Simulation summary

gas-phase protolysis ScCp2Cl + HI → ScCpClI + CpH by PBE0-D3(BJ)//ωB97X-D3(BJ) (remark: the same calculation in ωB97M-V missed its lab check on activation energies; the saddle lies below the separated products) → activation enthalpy at 298 K (from separated reactants, singlet path) -7.4 kJ/mol
protonolysis reaction PtClF(CO)2(g) + HF(g) → PtF2(CO)2(g) + HCl(g) by PBE0-D3(BJ)//ωB97X-D3(BJ) (remark: the same calculation in ωB97M-V missed its lab check on activation energies) → activation enthalpy at 298 K (from separated reactants, singlet path) 79.7 kJ/mol
gas-phase protolysis Rh(C2H4)2Cp + CH3C(O)OH → Rh(CH3C(O)O)(C2H4)2 + CpH by ωB97M-V//ωB97X-D3(BJ) (remark: this method missed its lab check on activation energies; part of the path wasn't followed, so the barrier may be higher) → activation enthalpy at 298 K (from separated reactants, singlet path) 110.7 kJ/mol
gas-phase abstraction Ru(cod)(CO)3 + OH → Ru(cyclo[CH2CH2CHCHCH2CHCHCH])(CO)3 + H2O, cod: 1,5-cyclooctadiene by r2SCAN-D4//ωB97X-D3(BJ) (remark: the same calculation in ωB97M-V missed its lab check on activation energies) → activation enthalpy at 298 K (from separated reactants, doublet path) -51.5 kJ/mol
the gas-phase abstraction SiH(CH3)3 + CH3 → SiH(CH2)(CH3)2 + CH4 by PBE0-D3(BJ)//ωB97X-D3(BJ) (remark: the same calculation in ωB97M-V missed its lab check on activation energies) → activation enthalpy at 298 K (from separated reactants, doublet path) 36.1 kJ/mol
the gas-phase ligand exchange MoHCp(CO)3 + AlCl3 → MoCpCl(CO)3 + AlHCl2 by PBE0-D3(BJ)//ωB97X-D3(BJ) (remark: not checked against measurements; the saddle lies below the separated products) → activation enthalpy at 298 K (from separated reactants, singlet path) 70.2 kJ/mol
oxidative addition reaction RhH(PF3)3 + H2O → RhH2(OH)(PF3)3 in the gas phase by PW6B95-D3(BJ)//ωB97X-D3(BJ) (remark: the same calculation in ωB97M-V missed its lab check on activation energies) → activation enthalpy at 298 K (from separated reactants, singlet path) 141.7 kJ/mol
gas-phase abstraction from B(CH3)3 by atomic oxygen to form B(CH2)(CH3)2 and OH by ωB97M-V//ωB97X-D3(BJ) (remark: this method missed its lab check on activation energies) → activation enthalpy at 298 K (from separated reactants, triplet path) 11.7 kJ/mol
gas-phase Al(N(CH3)2)3 + CH3SH → Al(N(CH3)2)2(CH3S) + HN(CH3)2 by r2SCAN-D4//ωB97X-D3(BJ) (remark: the same calculation in ωB97M-V missed its lab check on activation energies; the saddle lies below the separated products) → activation enthalpy at 298 K (from separated reactants, singlet path) -32.3 kJ/mol
the gas-phase protolysis PtCl2(CO)2 + (CH3)2NNH2 → Pt(CH3N(CH3)NH)Cl(CO)2 + HCl by PBE0-D3(BJ)//ωB97X-D3(BJ) (remark: the same calculation in ωB97M-V missed its lab check on activation energies) → activation enthalpy at 298 K (from separated reactants, singlet path) 128.0 kJ/mol
gas-phase ligand exchange between SiH2Br2 and AlH3 to form SiH3Br and AlH2Br by CCSD(T)//ωB97X-D3(BJ) (remark: not checked against measurements; its basis overbinds saddles with such heavy atoms, so the barrier is probably too low) → activation enthalpy at 298 K (from separated reactants, singlet path) 2.2 kJ/mol
the gas-phase abstraction W((CH3)3CN)2(N(CH3)2)2 + OH → W(CH3C(CH2)(CH3)N)((CH3)3CN)(N(CH3)2)2 + H2O by PBE0-D3(BJ)//ωB97X-D3(BJ) (remark: the same calculation in ωB97M-V missed its lab check on activation energies) → activation enthalpy at 298 K (from separated reactants, doublet path) -28.8 kJ/mol
gas-phase abstraction from TaCl5 by GeH3 to form TaCl4 and GeH3Cl by PBE0-D3(BJ)//ωB97X-D3(BJ) (remark: the same calculation in ωB97M-V missed its lab check on activation energies; strong spin-orbit coupling is left out) → activation enthalpy at 298 K (from separated reactants, doublet path) -34.6 kJ/mol
AlH(CH3)2(g) + (CH3)3CNH2(g) → AlH((CH3)3CNH)(CH3)(g) + CH4(g) by ωB97M-V//ωB97X-D3(BJ) (remark: this method missed its lab check on activation energies) → activation enthalpy at 298 K (from separated reactants, singlet path) 12.6 kJ/mol
oxidative addition reaction Pt(CH2CHCH2)2 + GeH4 → PtH(CH2CHCH2)2(GeH3) in the gas phase by ωB97M-V//ωB97X-D3(BJ) (remark: this method missed its lab check on activation energies) → activation enthalpy at 298 K (from separated reactants, singlet path) 30.3 kJ/mol
the gas-phase insertion SiH2I2 + SiF2 → SiHF2SiHI2 by ωB97M-V//ωB97X-D3(BJ) (remark: this method missed its lab check on activation energies) → activation enthalpy at 298 K (from separated reactants, singlet path) 115.0 kJ/mol
protonolysis reaction HfCl4(g) + CH3CH2OH(g) → Hf(CH3CH2O)Cl3(g) + HCl(g) by PW6B95-D3(BJ)//ωB97X-D3(BJ) (remark: the same calculation in ωB97M-V missed its lab check on activation energies) → activation enthalpy at 298 K (from separated reactants, singlet path) -2.8 kJ/mol
gas-phase reaction Ir(Me-amd)(CO)2 + H → Ir(CH3NC(CH2)NCH3)(CO)2 + H2, Me-amd: N,N'-dimethylacetamidinate by ωB97M-V//ωB97X-D3(BJ) (remark: this method missed its lab check on activation energies) → activation enthalpy at 298 K (from separated reactants, doublet path) 32.7 kJ/mol
oxidative addition [Ir(Me-amd)(CO)2] + SiH2Cl2 → [IrH(Me-amd)(SiHCl2)(CO)2] in the gas phase, Me-amd: N,N'-dimethylacetamidinate by ωB97M-V//ωB97X-D3(BJ) (remark: this method missed its lab check on activation energies) → activation enthalpy at 298 K (from separated reactants, singlet path) 25.2 kJ/mol
gas-phase ligand exchange Rh(Me-amd)(CO)2 + Si2H6 → RhH(CO)2 + CH3NC(CH3)N(CH3)SiH2SiH3, Me-amd: N,N'-dimethylacetamidinate by PBE0-D3(BJ)//ωB97X-D3(BJ) (remark: not checked against measurements; the saddle lies below the separated products) → activation enthalpy at 298 K (from separated reactants, singlet path) 33.6 kJ/mol
the gas-phase oxidative addition RhCl(PF3) + CH3OH → RhH(CH3O)Cl(PF3) by CCSD(T)//ωB97X-D3(BJ) (remark: the same calculation in ωB97M-V missed its lab check on activation energies; its basis overbinds saddles with such heavy atoms, so the barrier is probably too low) → activation enthalpy at 298 K (from separated reactants, singlet path) -12.9 kJ/mol
the gas-phase protolysis Rh(hfac)(CO)2 + HI → RhI(CO)2 + Hhfac, Hhfac: hexafluoroacetylacetone (enol), hfac: hexafluoroacetylacetonate by PBE0-D3(BJ)//ωB97X-D3(BJ) (remark: the same calculation in ωB97M-V missed its lab check on activation energies) → activation enthalpy at 298 K (from separated reactants, singlet path) 57.1 kJ/mol
gas-phase abstraction from Zn(C2H5)2 by CH3 to form Zn(C2H4)(C2H5) and CH4 by PBE0-D3(BJ)//ωB97X-D3(BJ) (remark: the same calculation in ωB97M-V missed its lab check on activation energies) → activation enthalpy at 298 K (from separated reactants, doublet path) 25.6 kJ/mol
gas-phase abstraction from RhH(PF3)4 by atomic hydrogen to form Rh(PF3)4 and H2 by PW6B95-D3(BJ)//ωB97X-D3(BJ) (remark: the same calculation in ωB97M-V missed its lab check on activation energies) → activation enthalpy at 298 K (from separated reactants, doublet path) -3.4 kJ/mol